First-principles data

The etch step CF3I(g) → CF3 (on 1 O) + I (on 1 Al), with the surface's O-Al and O-Al formed (CF3I breaking its C-I bond) on α-Al2O3 (0001) surface without adsorbates (1.37 nm² cell) was studied in HSE06-D3(BJ)//r2SCAN+rVV10, where its theoretical gap of the thin slab with its surface states (before the step) equals 6.16 eV, its highest occupied level of the slab (before the step, relative to vacuum) equals -7.44 eV, its lowest unoccupied level of the slab (before the step, relative to vacuum) equals -1.28 eV and its theoretical gap of the thin slab with its surface states (with the products adsorbed) equals 4.09 eV. The Sb primary knock-on atom (PKA) in aluminum antimonide (F-43m, No. 216) (bonded to 4 Al, 144-atom cell at 0 K, kicked about 3° off [111], 68° from pointing at a bonded neighbour, on a line that passes 2.3 Å from the Al atom 4.6 Å ahead, one trajectory after a recoil of 13.1 eV) was studied in RPBE on r2SCAN geometries (remark: not checked against measurements), where its potential energy over the perfect crystal's (at the trajectory's highest frame) equals 9.86 eV. polar orthorhombic (Pca21) HfO2 with La on 6.25% of the cation sites and Ta on 6.25% of the cation sites ((001) film at 0% biaxial strain, one quasi-random Hf28La2Ta2O64 cell, lowest unconstrained path found for polarization reversal in 32 formula units) was studied in HSE06 on r2SCAN+rVV10 geometries (remark: not checked against measurements), where its switching barrier equals 43.7 meV per formula unit. an extra Sn atom in amorphous HfO2 (charge +2, mean over cells) was studied in HSE06 on r2SCAN geometries (remark: not checked against measurements; a learned potential made the glass; a lower path may be missing; the glass settles at the lowest site, which raises the barrier), where its barrier to migrate 10 Å from its lowest site equals 4.03 eV. Within one-shot HSE06 on r2SCAN+rVV10 orbitals and geometries, a P-3m1 hexagonal La2O3 (0001) film, free-standing, 6 cation layers (indexed on a 3.9 × 3.9 × 6.1 Å cell, 2×2 cell, bare, doped with 2 N for O and 1 O vacancy per 53 Å² cell, dopants in the outermost cation layer) (remark: the same calculation in r2SCAN+rVV10 missed its lab check) is found to have a segregation energy from the film's middle (negative if favorable) of -0.208 eV per N. Within PBEsol ΔSCF on r2SCAN+rVV10 geometries, a surface Hf atom (bonded to 5 O, and to As of the adsorbate; 0.9 Å below the adsorbate-free surface's top heavy atom) beside intact adsorbed AsH3 on bare monoclinic HfO2(001) (coverage 0.95 per nm²) (remark: its lab check passed, but had no case like this; the surface is metastable, as it has a lower form; its calibration, in a metal, may not carry over; less sure for a transition metal in a compound) is found to have a core-level Hf 4f7/2 binding energy (from the vacuum level of the adsorbate-free surface, calibrated to one measured line) of 21.73 eV. SiH3Cl* dissociation into SiH3* and Cl* on Si-terminated TaSi2(10-12) with 7.9 preadsorbed Br atoms per nm² (1.53 nm² cell) was studied in optB88-vdW//rev-vdW-DF2 (remark: the same calculation in rev-vdW-DF2 missed its lab check on clean surfaces' barriers; the surface itself rearranges; the layer rearranges into a lower form than its reference; an adsorbed state may be short-lived; the layer has a lower arrangement that the search missed; the layer rearranges into a higher form than its reference, and a lower one may exist; may include a further rebuilding of the surface), where its reverse activation barrier from the separately adsorbed products equals 0.94 eV. Within ωB97M-V//ωB97X-D3(BJ), the protonolysis reaction WH3F3(g) + H2(g) → WH4F2(g) + HF(g) (remark: this method missed its lab check on transition metals' reaction enthalpies) is found to have a reaction enthalpy at 298 K of 112.2 kJ/mol, a Gibbs energy of reaction at 100 °C and 1 bar of 106.5 kJ/mol, a Gibbs energy of reaction at 200 °C and 1 bar of 105.2 kJ/mol, a Gibbs energy of reaction at 300 °C and 1 bar of 104.2 kJ/mol and a Gibbs energy of reaction at 400 °C and 1 bar of 103.3 kJ/mol. [Au(C3H2O4)(OH)]²⁻ dissolved in water (linear, singlet, ligand bound by 1 carboxyl O; ligand, in any protonation state: malonate) was studied in B3LYP-D4/C-PCM with no outer waters, where its highest harmonic wavenumber equals 3783 cm-1. Within RPBE, a single adsorbed gold atom on (110)-oriented copper strained 1.5% in biaxial tension (remark: not checked against measurements) is found to have a hopping diffusion barrier in the easiest direction of 0.326 eV, a hopping diffusion barrier in the second easiest direction of 0.821 eV and a barrier for exchange with a surface atom of 0.360 eV. Within ωB97X-D3(BJ), the transition state for the gas-phase protolysis reaction PtCl2(CO)2 + CH3CH2OH → Pt(CH3CH2O)Cl(CO)2 + HCl (singlet path) is found to have a Pt-Cl distance (breaking bond) of 2.71 Å, a Pt-Cl Mayer bond order (breaking bond) of 0.41, a H-O distance (breaking bond) of 0.99 Å, a H-O Mayer bond order (breaking bond) of 0.84, a Pt-O distance (forming bond) of 2.29 Å and a Pt-O Mayer bond order (forming bond) of 0.28. Within DD-RSH-CAM, Nb on Ca's site in CaF2 (Fm-3m) is found to have a zero phonon line (hole capture at charge +1) of 7.36 eV, a relaxation energy (hole capture at charge +1) of 2.21 eV, a mean phonon energy (hole capture at charge +1) of 55 meV, a lower bound on the Huang Rhys factor (hole capture at charge +1) of 40.2, a classical barrier to nonradiative capture (hole capture at charge +1) of 3.01 eV and an emission peak if radiative (hole capture at charge +1) of 5.16 eV. interstitial H near the interface of amorphous Al2O3 on β-Ga2O3(-201) (0.2 Å into the β-Ga2O3 from interface 1, bonded to 1 O at charge +1, bonded to 3 Al at charge -1) was studied in DFT-HSE06 (remark: one site in one model; a metastable level; this method missed its lab check), where its transition level above valence band of β-Ga2O3 (0/-1) equals 2.77 eV, its transition level below conduction band of β-Ga2O3 (0/-1) equals 1.42 eV, its transition level above valence band of amorphous Al2O3 (0/-1) equals 2.09 eV and its transition level below conduction band of amorphous Al2O3 (0/-1) equals 3.35 eV. Within DFT-r2SCAN, Pd migration by the vacancy mechanism in PtAl2 (Fm-3m) (on Al's site, paired with a vacancy of Al) (remark: not checked against measurements) is found to have a solute-vacancy binding energy (positive if they attract) of 0.61 eV. A neutral Ge atom on Ga's site in clean GaAs(111)A-2×2 (1.66 nm² cell) was studied in rev-vdW-DF2//r2SCAN+rVV10 (remark: r2SCAN+rVV10 missed its lab check), where its segregation energy from the fifth atomic layer to the top atomic layer (negative if favourable) equals -0.35 eV and its segregation energy from the fifth atomic layer to the third atomic layer (negative if favourable) equals -0.16 eV. [Ca(C5H7O2)(OH)(H2O)3] dissolved in water (distorted octahedral, singlet, ligand bound by 2 carbonyl O; ligand, in any protonation state: acetylacetonate) was studied in B3LYP-D4/C-PCM with no outer waters, where its O-H bond length of the most positive H equals 0.970 Å, its zero-point energy equals 500.6 kJ/mol and its coordination number of Ca equals 6.